First-principles data

When H interstitial defect in a low-density amorphous InGaZnO<sub>4</sub> network (5.53 g cm⁻³) (avg. over sites) is calculated with DD-PBE0 + transition-state theory with r²SCAN prefactors (remark: a learned potential made the glass; not checked against measurements; only 10 of 32 sites gave a value; in r2SCAN it would probably ionise first at some sites; a larger cell would probably lower r2SCAN's barrier at some sites), the log10 of the rate in Hz at 100 °C for the lowest-barrier hop that takes H off a metal and into a hydroxyl, charge -1 is -1.3, the log10 of the rate in Hz at 250 °C for the lowest-barrier hop that takes H off a metal and into a hydroxyl, charge -1 is 2.9 and the log10 of the rate in Hz at 400 °C for the lowest-barrier hop that takes H off a metal and into a hydroxyl, charge -1 is 5.2.
When the vacancy–vacancy complex (VO–VO) in polar orthorhombic hafnium oxide (#29) (ground-state configuration in each charge state) is calculated with HSE06 (remark: its two charges lie on unlike sites or axes; not checked against measurements), the (-2/0) transition level above the valence band is 5.18 eV, the pressure coefficient of ε(0/-2) − E<sub>V</sub> is 11 meV/GPa and the pressure coefficient of E<sub>C</sub> − ε(0/-2) is -3 meV/GPa.
When the gas-phase reaction Fe(CO)5 → Fe(CO)4 + CO is calculated with a collision-limit estimate on ωB97M(2)//PBE0-D3(BJ) (remark: not checked against measurements; far from the other functionals; a ground state's spin is unsure), the log10 of the upper-bound first-order rate constant (s⁻¹) in the high-pressure limit at 200 °C is -8.4, the log10 of the upper-bound first-order rate constant (s⁻¹) in the high-pressure limit at 300 °C is -3.5 and the log10 of the upper-bound first-order rate constant (s⁻¹) in the high-pressure limit at 400 °C is -0.1.
When the gas-phase dissociation InMeF(dmp) → InMeF + dmp (dmp: 3-dimethylaminopropyl) is calculated with ωB97M-V//ωB97X-D3(BJ) (remark: not checked against measurements), the BDE(0 K) is 3.38 eV.
We ran r2SCAN on interstitial tantalum (Ta<sub>i</sub>) in dititanium nitride (#136) (remark: not checked against measurements; it pushes an atom of Ti off its site) and found that its Ta defect formation energy (reference: elemental bulk Ta) is 5.68 eV.
When Sb-doped 4H-SiC (P6₃mc, 3.0×10²¹ cm⁻³, 6.25% of C sites substituted) (ordered array of neutral impurities on hexagonal (h) sites, 4 nearest-neighbor Si, pure host's r2SCAN lattice, local symmetry 3m, spin-orbit coupling neglected) is calculated with LAK on r²SCAN geometries (remark: not checked against measurements; another form is close in energy, and other methods may prefer it; the valence band edge is ill-defined), the calculated mean energy of the lowest minority-spin impurity band in the gap (above the valence band edge) is 0.31 eV, the calculated bottom of the lowest minority-spin impurity band in the gap (above the valence band edge) is -0.15 eV, the calculated top of the lowest minority-spin impurity band in the gap (above the valence band edge) is 1.45 eV, the electron filling of the lowest-energy minority-spin impurity band in the bandgap is 100 %, the share on Sb of the lowest minority-spin impurity band in the gap is 37 % and the weight of the lowest minority-spin in-gap impurity band on the atoms neighboring Sb is 17 %.
When an O dangling bond (backed by one Si) near the interface of SiO2 on Si(111) (d = 4.2 Å into a-SiO<sub>2</sub> from interface 1, E<sub>F</sub> − E<sub>V</sub>(Si) = 0, H<sub>2</sub>-molecule chemical potential) is calculated with HSE06 (remark: one site in one model; the defect moves or rebonds away from this site; not checked against measurements), the defect formation energy with the hydrogen-passivated site as the starting structure, charge +1 is 0.24 eV.
We ran LAK + Landauer transport on Cl substituting for Al at the Σ5 (310)[001] symmetric tilt grain boundary in CsCl-type NiAl (3.86 solute atoms per nm²) (remark: the same calculation in r2SCAN missed its lab check on pure metals' clean boundaries; the solute changed the boundary's structure; may not be converged) and found that its change in specific resistance relative to the clean grain boundary is 1.09 fΩ m², its specific resistance is 1.69 fΩ m², its mean electron reflectivity is 62.7 % and its area-normalised Landauer conductance, G/A is 0.3716 ×10¹⁵ S/m².
When the iron–hydrogen complex (Fe<sub>Ga</sub>–H<sub>i</sub>) in β-gallium oxide (#12) (charge +1, spin 5/2, on the Ga site with 6 O at a mean 2.00 Å, about Cs symmetry, nucleus: O with 3 Ga at 1.87 to 2.10 Å and 1 Fe at 1.97 Å, 1.97 Å from the atom with the most spin) is calculated with r²SCAN on HSE06 geometries, the C<sub>Q</sub>(¹⁷O) is -2.38 MHz and the ∫(ρ↑ − ρ↓) dV over the atom's Voronoi cell is 0.138 electrons.
We ran r²SCAN ΔSCF on r²SCAN+rVV10 geometries on a C atom (in C3H9Si; bonded to 3 H and Si; one of 2 alike) of the adsorbed product of the step SiMe3(NMe2) → SiMe3* + NMe2* on pristine hexagonal La<sub>2</sub>O<sub>3</sub>(0001) (coverage = 0.83/nm2) (remark: not checked against measurements; the product may have lower forms) and found that its initial-state shift ΔE<sub>init</sub>(C 1s) relative to C bonded to 3 H and Si in a free Me3SiNMe2 molecule is 0.25 eV.
When gaseous GaF(OH) (name: fluoro(hydroxo)gallium) is calculated with CCSD(T)//ωB97X-D3(BJ) (remark: not checked against measurements), the vertical ionization potential is 9.52 eV, the adiabatic ionization energy is 8.46 eV, the EA (vertical) is 2.04 eV, the adiabatic electron affinity E<sub>ea</sub> is 2.51 eV and the vertical detachment energy (VDE) of the anion is 3.03 eV.
We ran r2SCAN on interstitial magnesium (Mg<sub>i</sub>) in rutile tin dioxide (in the energetically most favorable arrangement on its migration route) (remark: not checked against measurements) and found that its algebraically smallest eigenvalue of P<sub>ij</sub>, the elastic dipole tensor, in the +2 charge state with E<sub>F</sub> at the valence-band edge (positive if the crystal expands) is 3.1 eV, its elastic dipole P<sub>mid</sub> (intermediate eigenvalue, positive for outward expansion of the crystal), charge +2, E<sub>F</sub> = VBM is 7.9 eV and its largest eigenvalue of the defect force-dipole tensor at charge +2, with the Fermi level at the valence band edge (positive when the defect expands the lattice) is 15.7 eV.
When the reaction AlMe2(OiPr) → AlMe(OiPr)* + Me* (AlMe2(OiPr) = isopropoxodimethylaluminium) at a full inhibitor layer of (dimethylamino)trimethylsilane (bound by SiMe3(NMe2) → SiC5H14N* + ½ H2; 1.9 per nm²) on pristine Ru(0001) (1.57 nm² supercell) is calculated with optB88-vdW//r²SCAN+rVV10 (remark: not checked against measurements; the inhibitors move aside, over an unknown barrier; the top may be a constrained point on the way into the layer), the ΔE‡ relative to the separated reactants is -0.07 eV.
When the reaction P=O + H2O → P(OH)-OH of one molecule with one P=O bond in phosphosilicate glass with one P to eight Si (modelled as Si32P4O74) (at one 1.45 Å bond picked as typical, with the attacked P bonded to O at 1.45, O at 1.55, O at 1.55 and O at 1.59 Å, and the double bond's O to 1 P) is calculated with r²SCAN+rVV10 (remark: barely checked against measurements; the glass is a bond-switching model; probably about 0.2 eV too low, to judge by coupled cluster on molecules), the energy of the activated complex relative to the free gas and the bare glass is 1.00 eV and the energy barrier relative to the most stable pre-reaction complex at the bond is 1.60 eV.
We ran HISS on a rhenium-for-silicon substitution (ReSi) in 4H-silicon carbide (#186) (k configuration on the Si sublattice, M(q = +2) = 1 μ_B, M(q = +1) = 2 μ_B) (remark: such values missed their lab check) and found that its classical (Franck-Condon) emission energy for radiative electron capture at charge +2 is 3.05 eV and its optical ionization energy (vertical) for hole detrapping from charge +2 is 0.63 eV.
We ran PBEsol on HSE06 geometries on a chromium-for-gallium substitution (CrGa) in gallium nitride (q = +1, S = 1, approx. C3v) and found that its integrated spin density summed over all Cr sites is 1.85 electrons, its integrated spin density summed over all Ga sites is 0.11 electrons and its integrated spin density summed over all N sites is 0.04 electrons.
When an O atom (neighbours Zn at 1.93 Å (which has 4 O), In at 2.11 Å (5 O), In at 2.14 Å (5 O); H at 2.25 Å; 2.25 Å from the defect) at interstitial H (charge 0; as H on metal; nearest metals Zn at 1.7 Å, In at 2.5 Å, In at 2.7 Å, Zn at 2.9 Å and In at 3.1 Å) in a-In–Ga–Zn–O with cation ratio In:Ga:Zn = 4:1:1 is calculated with HSE06 on r²SCAN geometries (remark: a learned potential made the glass; the structure isn't a minimum in HSE06; this form is never the stable one in HSE06), the ¹⁷O isotropic hyperfine coupling constant is -47.0 MHz, the principal ¹⁷O hyperfine coupling constant of smallest magnitude is -17.0 MHz, the ¹⁷O hyperfine principal value (intermediate in magnitude) is -18.0 MHz and the principal ¹⁷O hyperfine coupling constant of largest magnitude is -107 MHz.
When wurtzite Al<sub>0.67</sub>Sc<sub>0.33</sub>N doped with Zn on 18.8% of cation sites and charge-compensated by vacancies on 6.25% of the N sites (no applied stress, one SQS realization with cell contents Al<sub>23</sub>Sc<sub>16</sub>Zn<sub>9</sub>N<sub>45</sub>) is calculated with r²SCAN+rVV10, the mean Al charge state from Bader partitioning, positive for electron loss is 2.49 e, the mean Sc charge state from Bader partitioning, positive for electron loss is 1.88 e, the mean Zn charge state from Bader partitioning, positive for electron loss is 1.00 e and the mean N charge state from Bader partitioning, positive for electron loss is -2.14 e.
When an O atom (bonded to 2 In and 1 Zn; 2.79 Å from the defect) at an O vacancy (charge 0; the missing O was bonded to 1 In, 1 Ga and 1 Zn; nearest metals Ga at 1.5 Å, Zn at 1.7 Å, In at 2.4 Å, Zn at 3.2 Å and In at 3.7 Å) in a-In–Ga–Zn–O with cation ratio In:Ga:Zn = 5:1:6 is calculated with HSE06 on r²SCAN geometries (remark: such values missed their lab check; a learned potential made the glass), the ¹⁷O NMR quadrupolar coupling parameter C_Q is 5.55 MHz.
We ran ωB97M-V//r²SCAN+rVV10 on the reaction C2H3O2* + H* → CH4 + CO2* at a full inhibitor layer of acetic acid (bound by AcOH + NH2* → C2H3O2* + NH3; 4.3 per nm²) on amorphous Si<sub>3</sub>N<sub>4</sub> with 4.3 NH<sub>2</sub> and 4.3 NH per 100 Å² of surface (1.16 nm² supercell) (remark: r2SCAN+rVV10 missed its lab check on layers' densities and losses; its edge-sharing tetrahedra may be unusually reactive; one patch of a glass that a learned potential made; the slab has a lower form) and found that its activation energy barrier is 4.15 eV, its reaction energy ΔE, products in the adsorbed state is 0.36 eV, its ΔE<sub>rxn</sub> (separated products) is 0.49 eV and its desorption energy E<sub>des</sub> of the gas-phase product is 0.13 eV.
We ran HSE06 on substitutional defect Ru_W in an unsupported 2H-WSe<sub>2</sub> sheet one monolayer thick (remark: such values missed their lab check) and found that its (-1/0) acceptor level above the valence band is 1.82 eV, its (-1/0) acceptor level below the conduction band is 0.26 eV and its (0/-1) charge transition level relative to the vacuum level is -3.65 eV.
When the polar Pca2₁ phase of Hf<sub>0.5</sub>Zr<sub>0.5</sub>O<sub>2</sub> with 6.25 cat.% Y and compensating vacancies on 1.56% of O sites (ε<sub>biax</sub> = -2%, (111) film, one Hf<sub>15</sub>Zr<sub>15</sub>Y<sub>2</sub>O<sub>63</sub> SQS, monodomain, axes: 1 long, 3 along P (P = 0 in fluorite)) is calculated with r²SCAN+rVV10 (remark: not checked against measurements), the C44 is 88 GPa, the C55 is 88 GPa and the C66 is 125 GPa.
When the boron–vacancy complex (BSi–VSi) in zinc-blende Si<sub>0.5</sub>Ge<sub>0.5</sub> (#216) (ordered alloy, S = 1 center, net charge -1, symmetry ~Cs) is calculated with r²SCAN on HSE06 geometries, the integrated spin density summed over all B sites is 0.01 electrons, the integrated spin density summed over all Ge sites is 1.32 electrons and the integrated spin density summed over all Si sites is 0.67 electrons.
We ran ωB97M-V/SMD//B3LYP-D4 on the third intermediate in the aqueous cleavage of the Si-N bond of Si(OH)3-NH2 (a cluster model of silicon nitride) by F⁻ (3 further explicit waters, etchant at 1 mol/L, associative path; at this point: adduct) and found that its Wiberg bond index of the Si–N bond to the leaving group is 0.37, its IAO charge on the central Si atom is 1.86 e, its IAO charge q(N) of the leaving atom is -0.77 e and its new-bond Si–F Wiberg index is 0.49.